| crystal | symmetry | system | functional | remark | result |
|---|---|---|---|---|---|
| tin-doped o-HfO2 (Pbcn), dopant content 6.25% of cation sites | - | film constrained in plane to the (001) net of the polar phase, biaxially strained by -2%, own lowest-energy orientation, alloy modeled by one Hf30Sn2O64 SQS | r2SCAN+rVV10 | not checked against measurements | pseudocubic short-axis length 4.915 Å; intermediate pseudo-cubic cell parameter 5.130 Å; longest pseudocubic axis 5.721 Å |
| clean NiAl(110) surface | - | ordered monolayer of the phosphonic acid C10H6F17O3P (R-PO(OH)2 → RPO3* + H2, R = 1H,1H,2H,2H-perfluorodecyl) | optB88-vdW on rev-vdW-DF2 geometries | this kind of calculation missed its lab check | coverage Γ of lowest E per molecule (tested at 2.47, 2.89 and 3.46) 3.46 molecules/nm² |
| In-Zn-O in the amorphous phase (In:Zn at. ratio 1:2) | - | In atom (bonded to 7 O; to 6 O without the defect; 2.68 Å from the defect) at interstitial H (charge -1; as a hydroxyl; nearest metals Zn at 2.2 Å, Zn at 2.4 Å, Zn at 2.5 Å, In at 2.7 Å and In at 2.7 Å) | r2SCAN | such values missed their lab check, which had only other elements; a learned potential made the glass; metals trap two of the electrons, and in HSE06 such forms are almost never as stable as charge +1; includes a lasting rearrangement of the glass | ¹¹⁵In NMR quadrupolar coupling parameter C_Q -144 MHz; ηQ 0.44 |
| Al(CH3)3* → Al(CH3)2* + CH3* step on a mixed Al/Ir-terminated IrAl(110) slab carrying 7.8 co-adsorbed CH3 per nm² beforehand | - | A = 1.02 nm² | r2SCAN+rVV10//rev-vdW-DF2 | this method puts whole depositions too far uphill; an adsorbed state may be short-lived | surface reaction energy ΔE, each adsorbate in its own cell 0.60 eV |
| extra silver atom in amorphous hydrogenated silicon carbide (a-SiC:H) with H content of 42% | - | net charge -1, Fermi energy at midgap, cell average over ground-state sites | HSE06 on r2SCAN geometries | not checked against measurements; the glass is a bond-switching model | solution energy with a gas-phase Ag atom as reference -0.17 eV |
| the reactant complex of the gas-phase protolysis TaH2(CH3O)Cp2 + CH3OH → TaH(CH3O)2Cp2 + H2 | - | singlet | r2SCAN-D4//ωB97X-D3(BJ) | not checked against measurements | ΔH(298 K) relative to separated reactants -44.1 kJ/mol |
| Mg3CdTe4 | P-43m | Nb on Mg's site, an ordered alloy | HSE06 | spin-orbit coupling matters here, and is left out; less sure for a partly filled d or f shell; a charge may not be stable; the host's gap may be too narrow | transition level ε(2+/+) measured from the VBM 0.25 eV; transition level ε(2+/+) measured down from the CBM 2.50 eV |
| IGZO (ZnInGaO4) | R3m | Al dopant on an In site, ordered model, charge q = 0, n_def = 1×10²⁰ cm⁻³ | PBEsol (partly with r2SCAN force constants) + T-matrix and Boltzmann transport | the same calculation in r2SCAN missed its lab check; the real, disordered material conducts heat much less well | average phonon-defect scattering rate at 1 THz due to force-constant changes only 0.071 ns⁻¹; average phonon-defect scattering rate at 1.5 THz due to force-constant changes only 0.37 ns⁻¹ |
| SiF4 adsorbed on fluorinated bixbyite In2O3(111), with 3.4 bridging F per nm² | - | coverage 0.56 per nm², intact | r2SCAN+rVV10 | a bond of the surface opens | shortest F_ads–In_surf bond distance 2.18 Å; shortest Si_ads–O_surf bond distance 1.88 Å; shortest Si_ads–F_surf bond distance 1.74 Å; maximum adsorption-induced Si–F bond length change 0.158 Å |
| tetragonal germanium(IV) oxide | - | Ir dopant on a Ge site, charge +1, spin 1, about D2h symmetry, nucleus: O with 2 Ge at 1.89 to 1.95 Å and 1 Ir at 1.93 Å, 1.93 Å from the atom with the most spin, mean of 4 alike | DD-PBE0 on HSE06 geometries | - | ¹⁷O isotropic hyperfine coupling constant -6.78 MHz; electron–nuclear dipolar coupling constant T for ¹⁷O (A∥ = A_iso + 2T) -11.6 MHz; ¹⁷O quadrupolar coupling constant CQ 5.99 MHz; local spin population from Voronoi analysis 0.128 electrons |
| amorphous In-Ga-Zn oxide (In:Ga:Zn = 2:1:1) | - | In atom (bonded to 5 O at 2.05 to 2.16 Å), defect-free, quenched sample 8 | r2SCAN with semicore states | such values missed their lab check, which had only other elements; a learned potential made the glass | ¹¹⁵In NMR quadrupolar coupling parameter C_Q 224 MHz |
| wurtzite GaN | P63mc | Be on Ga's site next to Fe on Ga's site, charge -1, spin 5/2, about C1 symmetry, nucleus: Ga with 4 N at 1.94 to 1.96 Å, 3.24 Å from the atom with the most spin | HSE06 | the isotropic part lacks core polarization | ⁶⁹Ga isotropic hyperfine coupling 6.59 MHz; ⁶⁹Ga anisotropic hyperfine parameter b (A∥ = a + 2b) 0.86 MHz |
| α-cristobalite SiO2(101) surface with 4.9 single silanol groups/nm² | - | reaction O-H* + Ge(OMe)4 → O-Ge(OMe)3* + MeOH (first ligand exchange), simulation cell of area 1.63 nm² | r2SCAN+rVV10 | charges from the smooth valence density | net charge on the reacting H atom from Bader analysis of the transition state 0.65 e; net charge on the reacting Ge atom from Bader analysis of the transition state 2.46 e |
| hexagonal ZnO (P63mc) in which Sc substitutes for 1.39% of the Zn (dopant concentration 5.9×10²⁰ cm⁻³) | - | without spin-orbit coupling, periodic arrangement of neutral dopant atoms, undoped bulk r2SCAN cell dimensions | r2SCAN | not checked against measurements | ΔE on doping of the lowest split VBM level -0.272 eV; spectral weight w of the lowest-lying state split from the VB edge 11 %; dopant-induced energy shift of the second-lowest-lying state split from the valence-band edge 0.011 eV; spectral weight of the second-lowest sublevel of the split valence band edge 84 % |
| 4H-carborundum | P63mc | Al-Cl pair (Al_{Si}–Cl_{C}), lowest-energy structure taken separately for each charge | DD-r2SCAN | not checked against measurements | defect relaxation volume for q = 0 14.6 Å3; slope of the defect formation energy versus biaxial strain in the (001) plane (tensile positive) for charge state 0 -455 meV/%; strain derivative of the defect formation energy for uniaxial stress along [100] (tensile strain positive), charge state 0, minimum over defect orientations -196 meV/%; strain sensitivity of the defect formation energy under [100] uniaxial tensile stress, signed maximum over orientations (q = 0) -151 meV/% |
| wurtzite beryllium monoxide | - | Na dopant on a Be site | DD-RSH-CAM | - | nearest-neighbour Na–O distance, charge state +2 2.00 Å; Na off-site displacement, q = +2 0.14 Å; nearest-neighbour Na–O distance, charge state +1 1.98 Å; Na off-site displacement, q = +1 0.10 Å; nearest-neighbour Na–O distance, charge state 0 1.98 Å; Na off-site displacement, q = 0 0.09 Å |
| Si(110):H (1 H per top Si) | - | etch step (*Si)(*SiH)2SiF + HF(g) + NH3(g) → (*SiH)2SiF2 + *SiH + NH3(g) (HF breaking the Si-Si back bond, with NH3 as the proton's relay), in-plane cell area of 1.25 nm² | HSE06-D3(BJ)//r2SCAN+rVV10 with a ωB97M-V cluster correction | r2SCAN+rVV10 missed its lab check on barriers; the saddle may be that of another motion | ΔE‡ relative to the adsorbed reactants 1.19 eV; transition-state energy relative to the separated reactants 0.33 eV; backward barrier from the surface-bound products 1.53 eV; overall Ea (max. rise from any state to a later one, incl. desorption) 1.19 eV |
| bare W(110) | - | C atom (bonded to 3 H and N; one of 6 alike) of intact adsorbed HfCp(NMe2)3, coverage 0.88 per nm² | r2SCAN ΔSCF on r2SCAN+rVV10 geometries | not checked against measurements; partly dissociated, with a bond stretched by over 18% | initial-state part of the C 1s shift (relative to C bonded to 3 H and N in gaseous HfCp(NMe2)3, after adding the adsorbate-free surface's work function) 1.49 eV |
| hydroxylated (0001) surface of α-Al2O3 at a bridging OH coverage of 15.3 nm⁻² | - | band of the O-H stretch of hydrogen-bonded OH bonded to two Al (the higher in wavenumber of 2 such; 3 modes per cell) at the reacting site after the step O-H* + Si(nPr)Cl3 → O-Si(nPr)Cl2* + HCl, simulation cell of 1.4 nm² | PBEsol | not checked against measurements; the product may have lower forms; rough, from few k-points | total in-plane IR intensity per cell (both components added) 1100 km/mol |
| clean GaAs(001)-c(4×4)β, strained by +3.0% in its plane | - | neutral P atom on As's site, surface supercell of 1.35 nm² | rev-vdW-DF2//r2SCAN+rVV10 | r2SCAN+rVV10 missed its lab check | ΔE_seg from layer 8 to the top layer (negative values favour segregation) 0.36 eV; segregation energy from the eighth atomic layer to the second atomic layer (a fourfold site next to two anions) (negative if favourable) 0.10 eV; segregation energy from the eighth atomic layer to the second atomic layer (a threefold site next to one anion) (negative if favourable) 0.24 eV; E_seg, L8 → L4 (negative if favorable) -0.09 eV; energy of the substituent in layer 6 relative to layer 8 (negative if favourable) 0.01 eV |
| reaction N2H4* → 2 NH2* on Ir(111) precovered with 1.9 hfac per nm² | - | 1.61 nm² cell, hfac: hexafluoroacetylacetonate | harmonic transition-state theory on RPBE//rev-vdW-DF2 | the layer rearranges into a higher form than its reference, and a lower one may exist; the barrier may be too low, as DFT didn't follow the whole path | log10 of the site-normalized backward rate constant in s⁻¹ at unit coverages, 300 °C 7.1 |
| SiH3–H bond-breaking step SiH4* → SiH3* + H* on Si-terminated NbSi2(10-12) with 7.8 CH3 nm⁻² preadsorbed | - | A = 1.53 nm² | rev-vdW-DF2 | not checked against measurements; the surface itself rearranges; the layer rearranges into a higher form than its reference, and a lower one may exist; may include a further rebuilding of the surface | surface reaction energy ΔE, each adsorbate in its own cell -0.63 eV |
| interstitial H in amorphous In-Sb oxide (In:Sb = 5:1) | - | - | HSE06 (relaxed in HSE06) | a learned potential made the glass; not checked against measurements | σ over sites of the lowest single-hop barrier, proton hopping to another O, charge +1 0.19 eV |
| TiSi2 | Cmcm | interstitial S, most stable site, S next to 3 Si and 2 Ti | r2SCAN | - | partial charge on sulfur from Bader analysis -1.82 e; S Bader volume 16.9 Å3 |